Simulation summary

w-boron arsenide / r2SCAN + spin-orbit coupling / electrical conductivity per relaxation time σ/τ of the undoped material at 900 K 0.0041 ×10¹⁸ per Ω m s
ordered CuIn₀.₇₅Al₀.₂₅Se₂ (P1, #1) / r2SCAN (remark: signs depend on the cell's orientation) / piezoelectric matrix element d31 (strain-charge form) 0.0 pC/N / piezoelectric matrix element d32 (strain-charge form) 0.1 pC/N / piezoelectric matrix element d33 (strain-charge form) 0.0 pC/N / piezoelectric matrix element d34 (strain-charge form) 0.1 pC/N / piezoelectric matrix element d35 (strain-charge form) 2.6 pC/N / piezoelectric matrix element d36 (strain-charge form) -1.3 pC/N
NaTlS₂ (R-3m, #166), at 300 K / r2SCAN / κ_lat 1.4 W/m·K / isotopically pure κ_ph 1.4 W/m·K / lattice thermal conductivity including grain-boundary scattering (100 nm grains) 1.2 W/m·K / thermal diffusivity due to phonons 0.79 mm²/s / isochoric volumetric heat capacity 1.77 MJ/(m³ K) / heat-capacity-weighted anharmonic linewidth (% of frequency) 7.3
Ag2S (Cmcm) / r2SCAN (remark: without LO-TO splitting) / highest-frequency Γ mode without LO–TO splitting 287 cm⁻¹
NiCoV4O12 (P1) / r2SCAN+U and HSE06 (remark: signs depend on the cell's orientation) / piezoelectric matrix element d21 (strain-charge form) -0.3 pC/N / piezoelectric matrix element d22 (strain-charge form) 0.0 pC/N / piezoelectric matrix element d23 (strain-charge form) -0.2 pC/N / piezoelectric matrix element d24 (strain-charge form) 0.0 pC/N / piezoelectric matrix element d25 (strain-charge form) -1.5 pC/N / piezoelectric matrix element d26 (strain-charge form) -0.2 pC/N
C₃H₁₁AlOSi (C2/c, #15), electron transport / r2SCAN + spin-orbit coupling / maximum S²σ/τ at room temperature 4.8 ×10¹⁰ W/(m K² s) / maximum S²σ/τ at 600 K 10 ×10¹⁰ W/(m K² s) / maximum S²σ/τ at 900 K 13 ×10¹⁰ W/(m K² s)
HgAsP (R3m, #160), electron transport / HSE06 + spin-orbit coupling / maximum S²σ/τ at room temperature 22 ×10¹⁰ W/(m K² s) / maximum S²σ/τ at 600 K 66 ×10¹⁰ W/(m K² s) / maximum S²σ/τ at 900 K 110 ×10¹⁰ W/(m K² s)
Dy₄CrGa₁₂ (Im-3m, #229) / r2SCAN (remark: without LO-TO splitting) / highest-frequency Γ mode without LO–TO splitting 240 cm⁻¹